Calculated properties

TiNbC [R3m] by PBEsol -> electronic density of states near the Fermi level (within about 0.4 eV) 0.724 states/eV per atom
SrScPd2Al [I-4m2] by r2SCAN -> cell parameter a 4.293 Å, c 11.80 Å, volumetric mass density 5.686 g cm⁻³, average nearest-neighbor distance 2.791 Å, shortest interatomic distance 2.654 Å
MgInAl [I4mm], neutral Mg_Al center, 27-atom simulation cell by r2SCAN -> average nearest-neighbor outward relaxation at the defect site 0.036 Å, maximum host-atom displacement 0.077 Å
CaMgSbI [R-3m], two-dimensional crystal, layer number N = 1 by r2SCAN+D3(BJ) -> harmonic mean of the directional hole effective masses 0.322 m_e
ScIn2Al3N6 [Cm], Hg substituting for Al (site 2 of 3), 1 in 9 by HSE06 -> calculated widest DOS gap near the Fermi level EF 1.406 eV, calculated highest occupied to lowest unoccupied eigenvalue gap 0.453 eV, total magnetization of the cell 1 μ_B, maximum local spin moment 0.356 μ_B
Sn3Ge2SiN8 [R3m], O substituting for N (site 1 of 4), 1 in 32 by r2SCAN+D3(BJ) -> ΔE_sub -1.74 eV
Ta4Co5 [I4/mmm], (1 0 0) surface plane, 12.0-Å-thick slab by MVS -> E_vac − EF 3.81 eV
Ca5Ag [C2/m], neutral Ca vacancy (10-fold site), 36-atom cell, Ag-rich by HSE06 (remark: doubtful: it includes the strain energy of another functional's geometry) -> formation enthalpy 0.87 eV
Y3BiO4Se2 [Amm2] by SevenNet-l3i5 (machine-learned potential) -> GH 18.37 GPa, polycrystalline Young's modulus (Hill) 51.14 GPa, maximum zone-centre phonon frequency ω_max of the modelled cell 559.8 cm-1, mixing energy relative to Bi2O2Se and Y2O2Se in the I4/mmm structure 6.154 meV atom⁻¹, Poisson's ratio (Voigt–Reuss–Hill average) 0.392, longitudinal wave velocity of the polycrystalline aggregate 4.051 km/s
LiVSe2 [R3m], (11-20) surface plane, 6.7-Å-thick slab by PBEsol -> E_surf 0.96 J m-2
BaSr3Ni2O8 [Amm2] by r2SCAN (remark: doubtful: it includes the strain energy of another functional's geometry) -> mixing energy relative to Ba2NiO4 and Sr2NiO4 in the I4/mmm structure 8.542 meV atom⁻¹
InAu2Bi [Pm] by HSE06 -> electronic density of states near the Fermi level (within about 0.4 eV) 0.335 states/eV per atom